Calculated properties

According to PBEsol, a (110)-oriented surface of cubic cesium hexafluoroplatinate(IV) [Fm$\bar{3}$m] (12.7 Å film) has a surface energy σ of 0.1 J/m2.
According to r2SCAN, the (010) surface of BaPt2AsSb [P21/m] (4.6 Å film) has a computed band-gap energy of 0.0 eV.
According to PET-MAD-S 1.6 (machine-learned potential), trigonal Al$_{6}$Cu$_{3}$Rh (11$\bar{2}$0) [P3m1] (8.3 Å film) has a surface energy σ of 1.4 J/m2.
At the PBEsol level, cubic Co$_{2}$TiSc [Fm$\bar{3}$m] shows a lowest optical-branch frequency at the BZ center (negative for an imaginary mode) of 178.5 cm-1.
At the rVV10 level, monoclinic SnVHf$_{2}$S$_{8}$ [P2/m] shows a density of states N(E) averaged over approximately E$_{F}$ ± 0.4 eV of 0.328 states/eV per atom, a near-E$_{F}$ spin polarization of 71.88 %, a polycrystalline shear modulus in the Voigt-Reuss-Hill approximation of 22.54 GPa, an E$_{Hill}$ of 56.46 GPa, a largest on-site spin moment of 1.029 μB and a Poisson's ratio ν$_{H}$ in the Hill approximation of 0.252.
According to HSE12, tetragonal Cu$_{2}$Ag$_{3}$ (101) [P4/nmm] (11.2 Å film) has a WF of 4.1 eV.
At the r2SCAN level, Nb substituting for Cr in V4CrMn3 [P4/mmm] (1 in 4) shows an a of 2.877 Å, a c-axis length of 11.58 Å, a mean dopant-site bond length (CN = 8) of 2.568 Å and a relative change in volume per atom of 1.900 %.
At the HSE06 level, monoclinic GaCoZr$_{2}$ (100) [P2$_{1}$/m] (10.2 Å film) shows a density of states N(E) averaged over approximately E$_{F}$ ± 0.2 eV of 0.359 states/eV per atom.
According to HSE06, neutral antisite Cu on the Co sublattice in monoclinic AlCuCo [P2$_{1}$/m] (24-atom cell) has a density of states N(E) averaged over approximately E$_{F}$ ± 0.4 eV of 0.241 states/eV per atom, a near-E$_{F}$ spin polarization of -16.46 %, a M$_{tot}$ per cell of 12.32 μB and a largest on-site spin moment of 1.912 μB.
At the TASK level, monoclinic NbCs$_{2}$Br$_{2}$I$_{4}$ (110) [C2/m] (6.8 Å film) shows a density of states N(E) averaged over approximately E$_{F}$ ± 0.2 eV of 0.780 states/eV per atom.
According to r2SCAN, S substituting for O (4-fold site) in KAgCO3 [Ibca] (1 in 12) has a substitution energy of 2.3 eV.
According to HLE16, cubic NiGdSb [F$\bar{4}$3m] (remark: doubtful) has a largest on-site spin moment of 6.522 μB.
At the HSE06 level, monoclinic tungsten diarsenide [C2/m] shows a density of states N(E) averaged over approximately E$_{F}$ ± 0.4 eV of 0.295 states/eV per atom.
At the SevenNet-0 (machine-learned potential) level, Ir5Al6 [Immm] shows a volume of 15 Å³/atom.
At the HISS level, rhombohedral ScCsS$_{2}$ (11$\bar{2}$0) [R3m] (17.2 Å film) shows an E$_{vac}$ − E$_{VBM}$ of 4.6 eV.
At the PET-OMAD-S (machine-learned potential) level, Sr6GeN2 [C2/m] shows a heat of formation of -0.5 eV per atom.
According to r2SCAN, orthorhombic Al$_{12}$WNb$_{2}$Ti [Cmm2] has an a of 5.397 Å, a length of lattice vector b of 8.482 Å and a c-axis length of 10.79 Å.
At the r2SCAN level, triclinic Sn$_{5}$GeSi$_{6}$N$_{16}$ [P1] shows a highest phonon frequency at q = 0 for the cell used in the calculation of 997.7 cm-1 and an enthalpy of mixing ΔH$_{mix}$ from the Cc end members Ge$_{3}$Si$_{3}$N$_{8}$ and Sn$_{3}$Si$_{3}$N$_{8}$ of -11.16 meV atom⁻¹.
According to PBEsol+DMFT, a neutral Ru vacancy in MgRuIrSn [F-43m] (32-atom cell) has a highest long-lived on-site d-electron moment in the paramagnetic (PM) phase of 0.265 μB and a largest instantaneous d-shell magnetic moment of 1.380 μB.
According to WC, KTlSe2 [I4/mcm] has a volume of 28 Å³/atom.
According to r2SCAN, tetragonal Nb$_{4}$TiGe$_{3}$ (101) [I4/mcm] (4.5 Å film) has a density of states N(E) averaged over approximately E$_{F}$ ± 0.2 eV of 0.830 states/eV per atom.
According to r2SCAN, tetragonal AgAu$_{2}$Mn (100) [I$\bar{4}$m2] (4.0 Å film) has a magnetization M of 1.2 μB/atom.
At the PBEsol level, MgHfZr6 [P4/mmm] shows a density of states N(E) averaged over approximately E$_{F}$ ± 0.4 eV of 1.188 states/eV per atom.
According to MACE-MPA-0+D3(BJ) (machine-learned potential), rhombohedral VBaF$_{6}$ (11$\bar{2}$0) [R$\bar{3}$m] (11.1 Å film) has a surface energy σ of 0.4 J/m2.
According to PBEsol, tetragonal Fe$_{2}$Y$_{3}$B$_{2}$N$_{3}$ [I4/mmm] has a magnetization M of 0.2 μB/atom.
At the PBEsol level, the (110) surface of MoMn2Ga [Fm-3m] (4.1 Å film) (remark: doubtful) shows a surface energy σ of 2.3 J/m2.
At the LDA level, tetragonal InFeSc$_{2}$ (110) [P4/mmm] (6.7 Å film) shows a density of states N(E) averaged over approximately E$_{F}$ ± 0.2 eV of 1.511 states/eV per atom, a near-E$_{F}$ spin polarization of -32.64 % and a largest on-site spin moment of 2.330 μB.
According to TASK, the (10-10) surface of In2GaN3 [P-3m1] (8.3 Å film) has a WF of 5.1 eV.
At the PBEsol level, a vanadium-on-Ti substitution (next to 3 C) in trigonal Ga$_{2}$Ti$_{4}$CN [P$\bar{3}$m1] (1 in 16) shows a density of states N(E) averaged over approximately E$_{F}$ ± 0.4 eV of 0.402 states/eV per atom.
According to HSE06, tetragonal ZnPd$_{6}$Si (100) [I4/mmm] (10.1 Å film) (remark: doubtful: it includes the strain energy of another functional's geometry) has a surface energy σ of 1.3 J/m2.
At the MACE-MPA-0 (machine-learned potential) level, monoclinic W$_{2}$Nb$_{3}$ [C2/m] shows a heat of formation of 0.0 eV per atom.
At the PET-OMAD-S (machine-learned potential) level, rhombohedral BiHgAs (11$\bar{2}$0) [R3m] (8.0 Å film) shows a surface energy σ of 0.3 J/m2.